First-principles data

[HSE06] germanium, bismuth–vacancy pair, in its lowest form at each charge: lowest principal value of the elastic dipole (positive if it expands the crystal) (charge -2, Fermi level at the valence band top) = -5.3 eV, middle principal value of the elastic dipole (positive if it expands the crystal) (charge -2, Fermi level at the valence band top) = -2.0 eV, highest principal value of the elastic dipole (positive if it expands the crystal) (charge -2, Fermi level at the valence band top) = 2.0 eV
[CCSD(T)//ωB97X-D3(BJ)] gas-phase dissociative ionization e⁻ + AuMe(PF3) → Au(PF3) + CH3⁺ + 2 e⁻ (remark: not checked against measurements): thermochemical threshold energy at 0 K = 13.15 eV
[PBE0-D3(BJ)//ωB97X-D3(BJ)] the gas-phase ligand exchange SnCl2 + Si(CH3)3(N(CH3)2) → Sn(N(CH3)2)Cl + SiCl(CH3)3 (remark: not checked against measurements): activation enthalpy at 298 K (from separated reactants, singlet path) = 49.2 kJ/mol
[r2SCAN with semicore states] amorphous In-Ga-Zn oxide (In:Ga:Zn = 3:1:1), O atom (bonded to 3 In at 2.03 to 2.13 Å), defect-free, quenched sample 8 (remark: such values missed their lab check; a learned potential made the glass): quadrupole coupling C_Q of ¹⁷O = 5.84 MHz
[RPBE-D3(0) on r2SCAN+rVV10 geometries] one B atom on free-standing monolayer h-BN with a four-atom hole (one N and its three neighbours), where it lands (remark: bonds of the sheet break open): net spin moment = 1 μB
[HSE06] Si(111)–Si3N4 interface, Si atom (bonded to 2 N at 1.76 to 1.79 Å and 2 Si at 2.32 to 2.52 Å; 1.1 Å from the defect's centre; 2.4 Å into the amorphous Si3N4 from the interface) at an N vacancy (charge -1; 2.2 Å into the amorphous Si3N4 from the interface) in a stack (remark: one small model of the interface): intrinsic-atomic-orbital (IAO) charge of Si (ground state) = 0.65 e
[PBEsol on HSE06 geometries] bixbyite diindium trioxide (Ia-3, #206), beryllium dopant on an indium site, charge +1, spin 1, on the In site with 6 O at a mean 2.19 Å, about C1 symmetry, nucleus: In with 6 O at 2.11 to 2.20 Å, 2.17 Å from the atom with the most spin (remark: a lower, rearranged state exists): quadrupole coupling eQVzz/h of ¹¹⁵In = -128 MHz, net spin on the atom (in its Voronoi cell) = -0.007 electrons
[RPBE//rev-vdW-DF2] elementary step SiBrN(CH3)2* → N(CH3)2* + SiBr* over the Si termination of C49-TiSi2(021) indexed with a < c < b (remark: not checked against measurements): reaction energy (each species adsorbed separately) = -0.32 eV
[CCSD(T)//ωB97X-D3(BJ)] reaction of Rh(CH2CHCH2)(CO)2 with CH3CH2OH to form Rh(CH3CH2O)(CO)2 and CH3CHCH2 in the gas phase (remark: the same calculation in ωB97M-V missed its lab check on transition metals' reaction enthalpies): reaction enthalpy at 298 K = 81.4 kJ/mol
[rev-vdW-DF2 with HSE06 band edges] cubic ordered Mg0.75Cd0.25Te (P-43m, #215), silicon dopant on a tellurium site, an ordered alloy, with the pure elements as reservoirs (remark: not checked against measurements): formation energy with Fermi level in mid gap = 3.89 eV, most stable charge with Fermi level in mid gap = -1 e
[r2SCAN] indium zinc oxide (amorphous, 1 In per 5 Zn), O atom (neighbours Zn at 1.98 Å (which has 4 O), In at 2.05 Å (4 O), In at 2.07 Å (5 O); 2.35 Å from the defect) at an O vacancy (charge +2; the missing O was bonded to 2 In and 2 Zn; nearest metals In at 2.4 Å, In at 2.5 Å, Zn at 2.6 Å, Zn at 2.6 Å and Zn at 3.4 Å) (remark: such values missed their lab check; a learned potential made the glass): quadrupole coupling C_Q of ¹⁷O = 5.92 MHz, field-gradient asymmetry η = 0.39
[r2SCAN-D4/SMD//B3LYP-D4] Si–O bond-breaking reaction in the etching of SiO2 by aqueous HF2⁻ with NH4⁺, modeled by the Si(OSiH3)2(OH)-OH cluster, 3 further explicit waters, etchant at 1 mol/L, its parts already together, associative path (remark: this method missed its lab check; the change with temperature is unreliable): log10 of the Eyring rate per bond in s⁻¹ (80 °C, 1 mol/L of preassociated etchant) = 4.2
[r2SCAN molecular dynamics] initially bare Si(111), with adatoms and rest atoms (2×2), then modified (added H: 2.6 per nm²), recoil ejection of SiH from the surface, kick along the outward normal to the group SiH as a whole, which has 3 Si-Si bonds to the surface and whose Si lies 2.86 Å below the highest atom, 1.54 nm² cell at 0 K, one trajectory after a recoil of 8.937 eV: gain in potential energy (at 7.12 fs) = 0.98 eV, gain in potential energy (at 14.88 fs) = 3.18 eV, gain in potential energy (at 24.45 fs) = 5.29 eV, gain in potential energy (at 36.15 fs) = 6.41 eV, gain in potential energy (at 52.06 fs) = 6.97 eV, gain in potential energy (at 75.76 fs) = 7.34 eV
[PBE0-D3(BJ) on r2SCAN+rVV10 geometries] LaAlO3 glass, reaction Al-O + H2O → Al-OH + H-O of one molecule with one Al-O bond, at one 1.73 Å bond picked as typical, with the attacked Al bonded to 4 O, and the leaving O to 2 Al and 2 La at angles of 84°, 118° and 131° to the bond (remark: not checked against measurements; a learned potential made the glass; other bonds change too; the search is unsure in glasses with a metal): energy of the molecule beside the bond before it reacts (relative to the free gas and the empty glass) = -0.38 eV
[harmonic transition-state theory on optB88-vdW//rev-vdW-DF2] Si2Cl6* splitting into 2 SiCl3* on Si-terminated Mo3Si(110) precovered with 5.9 Br per nm², 1.35 nm² cell (remark: the same calculation in rev-vdW-DF2 missed its lab check on clean surfaces' barriers; the layer rearranges into a higher form than its reference, and a lower one may exist; a lower path may have been missed; may be too fast, as any rise to the separated fragments isn't counted; further bonds break past the saddle): log10 of the forward rate constant in s⁻¹ (200 °C) = -12.7, log10 of the forward rate constant in s⁻¹ (300 °C) = -8.4, log10 of the forward rate constant in s⁻¹ (400 °C) = -5.3, log10 of the reaction probability per collision from the gas (300 °C, if the layer doesn't block it) = -20.7
[PBEsol ΔSCF on r2SCAN+rVV10 geometries] half-monolayer (2×1) phase of O in triply coordinated sites on Mo(110), surface O atom (bonded to 3 Mo, and to Si of the adsorbate; 0.2 Å above the adsorbate-free surface's top heavy atom) beside the adsorbed product of the step SiH3(NiPr2) → SiH3* + NiPr2*, coverage 0.89 per nm² (remark: its lab check passed, but had no case like this; the product may have lower forms): core-level O 1s binding energy (from the Fermi level, calibrated to one measured line) = 531.88 eV
[r2SCAN] near-interface Si vacancy at nitrided SiO2 on the polar faces of 4H-SiC, 6.4 Å into the 4H-SiC from interface 2, the C face, (000-1), of 4H-SiC against nitrided SiO2, at a site bonded to 4 C (remark: one site in one model; a metastable level in HSE06; the defect moves or rebonds away from this site; the same calculation in HSE06 missed its lab check): transition level above valence band of 4H-SiC (+1/-1) = 1.41 eV
[rev-vdW-DF2] CN on the Si-terminated IrSi(011) surface (axes b < a < c) with a precoverage of 15.3 Si per nm², 1.57 nm² cell (remark: the layer is metastable): shortest bond from adsorbate C to surface Si = 1.85 Å, C-N bond length within the adsorbate = 1.17 Å
[r2SCAN+rVV10] monoclinic BiSbTe3 (P2/m, #10), silver dopant on an antimony site, an ordered alloy: Bader charge of the Ag atom (defect charge -2) = 0.13 e
[optB88-vdW//rev-vdW-DF2] reaction Al(CH3)3* → Al(CH3)2* + CH3* on Al-terminated γ-TiAl(110) precovered with 6.6 I per nm², 1.37 nm² cell (remark: the same calculation in rev-vdW-DF2 missed its lab check on clean surfaces' barriers; the saddle has no imaginary mode on a rigid slab; the surface itself rearranges; the layer rearranges into a higher form than its reference, and a lower one may exist; may include a further rebuilding of the surface; getting through the layer probably has a higher barrier; it binds differently on the clean surface): energy of the transition state less that on the clean surface, both relative to the gas = 2.38 eV
[r2SCAN] AlP (space group F-43m) doped with 7.6×10²⁰ cm⁻³ Si occupying 3.12% of the P sublattice, periodic array of neutral dopants, at the undoped r2SCAN lattice, site symmetry -43m, no spin-orbit coupling (remark: not checked against measurements; another form is close in energy, and other methods may prefer it; its carriers are neither clearly free nor bound): shift of the conduction band edge on doping (aligned at the host's cores) = 0.032 eV, spectral weight kept by the conduction band edge = 100 %, share of the conduction band edge on Si = 1.0 %, spin splitting of the conduction band edge (minority minus majority) = 0.009 eV
[r2SCAN+rVV10] HfSiO4 glass, reaction Si-O + HBr → Si-Br + H-O of one molecule with one Si-O bond, at one 1.63 Å bond picked as typical, with the attacked Si bonded to 4 O, and the leaving O to 1 Si and 1 Hf at an angle of 137° to the bond (remark: this method missed its lab check on reaction energies; a learned potential made the glass; other bonds change too; the search is unsure in glasses with a metal; the molecule splits at another bond first): free energy of reaction (each gas at 1 bar, 25 °C) = 1.43 eV, free energy of reaction (each gas at 1 bar, 400 °C) = 2.03 eV, free energy of reaction (each gas at 1 bar, 900 °C) = 2.79 eV
[RPBE on r2SCAN geometries] cubic nickel disilicide (Fm-3m, #225), sodium dopant on a silicon site (remark: not checked against measurements): solution energy (against bulk Na and bulk Si) = 1.27 eV
[HSE06] V_O near the interfaces of a HfO2/SiO2 bilayer on Si(110), 0.5 Å into the amorphous SiO2 from interface 1, the upper (110) face of Si against SiO2, total charge 0, reaction: Si-Si + H2O → Si-OH + H-Si (remark: one path at one site in one model; not checked against measurements): reaction energy (final less initial state) = -0.63 eV
[transition-state theory on HSE06//r2SCAN+rVV10] one sulfur atom adsorbed on a 1T-phase PtS2 monolayer (remark: the same calculation in r2SCAN+rVV10 missed its lab check on barriers; the prefactor is assumed, and may be tenfold off): rate per path of hopping in the easiest direction (25 °C) = 8.1e-12 s⁻¹, rate per path of hopping in the easiest direction (100 °C) = 6.4e-07 s⁻¹, rate per path of hopping in the easiest direction (250 °C) = 0.27 s⁻¹, rate per path of hopping in the easiest direction (400 °C) = 370 s⁻¹
[harmonic transition-state theory on r2SCAN+rVV10//rev-vdW-DF2] the reaction AlH3I* + Cu* → AlH2I* + CuH* on Al/Cu-terminated θ-CuAl2(101) (remark: the same calculation in rev-vdW-DF2 missed its lab check on barriers): log10 of the forward rate constant in s⁻¹ (200 °C, per site at unit coverages) = 8.9, log10 of the forward rate constant in s⁻¹ (300 °C, per site at unit coverages) = 9.7, log10 of the forward rate constant in s⁻¹ (400 °C, per site at unit coverages) = 10.3, log10 of the backward rate constant in s⁻¹ (300 °C, per site at unit coverages) = 9.3
[HSE06 on r2SCAN+rVV10 geometries] polar orthorhombic (Pca21) Hf0.5Zr0.5O2 with C on 1.56% of the anion sites and compensating vacancies on 1.56% of the O sites, stress-free, one quasi-random Hf16Zr16CO62 cell, lowest unconstrained path found for polarization reversal in 32 formula units (remark: not checked against measurements): switching barrier = 29.1 meV per formula unit
[PBEsol] P21/c monoclinic phase of Hf0.25Zr0.75O2 with Sc dopants at 12.5% of cation sites and charge-neutralizing O vacancies at 3.12% of sites, stress-free, one quasi-random Zr21Hf7Sc4O62 cell (remark: not checked against measurements): energy relative to the polar Pca21 phase = -48.2 meV per formula unit
[PBEsol] cubic gallium(III) antimonide (F-43m, #216), in shear on (110) along [1-10], other stresses relaxed (remark: the same calculation in r2SCAN missed its lab check): ideal shear strength (first peak of the true stress) = 3.53 GPa
[ωB97M-V//ωB97X-D3(BJ)] intermediate of the gas-phase ligand exchange Ta((CH3)3CN)(N(CH3)2)3 + AlH(CH3)2 → TaH((CH3)3CN)(N(CH3)2)2 + Al(N(CH3)2)(CH3)2, singlet, with both the old and the new bonds (remark: not checked against measurements): enthalpy at 298 K relative to the separated reactants = -150.9 kJ/mol
[r2SCAN+rVV10] (100) HfF4, ligand transfer F* + WCl6 → Cl* + WFCl5, which hands Cl to a top Hf atom (originally bonded to 6 F), 1.52 nm² cell (remark: not checked against measurements): energy of the most strongly bound state found (relative to the separated reactants) = -1.04 eV, reaction energy (from the most strongly bound state found to the separated products) = 1.02 eV
[HSE06] an O vacancy with added 2 H near the interface of orthorhombic Hf0.5Zr0.5O2(100) on amorphous Al2O3, 0.0 Å into the amorphous Al2O3 from interface 1 (remark: one site in one model; the passivant doesn't stay bonded at the defect; its depth differs with its charge): net spin moment (charge state +3) = 1 μB, largest Hirshfeld spin of one atom, on Hf (charge state +3) = 0.41 μB